HSE06 ΔSCF on r²SCAN+rVV10 geometries gives a surface O atom (bonded to H and Y, and to Al of the adsorbate; 1.0 Å above the adsorbate-free surface's top heavy atom) beside the adsorbed product of the step O-H* + AlMe3 → O-AlMe2* + CH4 on hydroxylated bixbyite Y2O3(111), with 3.1 bridging OH per nm² (coverage 0.52 per nm²) (remark: its lab check passed, but had no case like this; the product may have lower forms) a binding energy E_b of the oxygen 1s level with respect to the vacuum level of the surface without adsorbates (calibrated to one measured line) of 535.98 eV and an O 1s binding energy shift relative to the substrate peak of 3.18 eV.
PBEsol ΔSCF on r²SCAN+rVV10 geometries predicts that a surface O atom (bonded to H and Si, and to Si of the adsorbate; donating an H bond to O; 0.1 Å above the adsorbate-free surface's top heavy atom) beside intact adsorbed SiCl2 on (0001) surface of α-quartz (SiO2) with 9.7 geminal silanol groups per nm² (at a coverage of 0.70/nm²) (remark: its lab check passed, but had no case like this) has a binding energy E_b of the oxygen 1s level with respect to the vacuum level of the surface without adsorbates (calibrated to one measured line) of 539.07 eV and an O 1s binding energy shift relative to the substrate peak of 1.09 eV.
HSE06 ΔSCF on r²SCAN+rVV10 geometries predicts that a surface O atom (bonded to H and Hf, and to Si of the adsorbate; 0.1 Å below the adsorbate-free surface's top heavy atom; one of 2 alike) beside intact adsorbed SiI4 on a-HfO2 with OH coverage of 6.7 nm⁻² (at a coverage of 0.84/nm²) (remark: its lab check passed, but had no case like this; one small patch, and a learned potential made the glass; at best metastable, as a reacted form is lower) has a binding energy E_b of the oxygen 1s level with respect to the vacuum level of the surface without adsorbates (calibrated to one measured line) of 536.91 eV and an O 1s binding energy shift relative to the substrate peak of 2.57 eV.
PBEsol ΔSCF on r²SCAN+rVV10 geometries gives an O atom (bonded to C, and to Ti of the surface) of intact adsorbed EtCOOH on hydroxylated anatase TiO2(001), with 4.7 terminal OH per nm² (coverage 0.78 per nm²) (remark: the real surface's full reconstruction is left out) a binding energy E_b of the oxygen 1s level with respect to the vacuum level of the surface without adsorbates (calibrated to one measured line) of 537.73 eV and an O 1s binding energy shift relative to the substrate peak of 2.04 eV.
r²SCAN ΔSCF on r²SCAN+rVV10 geometries gives a surface O atom (bonded to H and Al, and to W of the adsorbate; donating 2 H bonds to O; 0.7 Å above the adsorbate-free surface's top heavy atom) beside intact adsorbed WOCl4 on hydroxylated α-Al2O3(0001) slab carrying 15.3 bridging OH groups per square nanometer of surface (at a coverage of 0.73/nm²) (remark: its lab check passed, but had no case like this; a bond of the surface opens) a binding energy E_b of the oxygen 1s level with respect to the vacuum level of the surface without adsorbates (calibrated to one measured line) of 536.23 eV, an O 1s binding energy shift relative to the substrate peak of 1.99 eV, an initial-state contribution to the substrate-referenced oxygen 1s binding-energy shift of 2.48 eV and a final-state relaxation term in BE(O 1s) − BE(substrate O 1s) of -0.49 eV.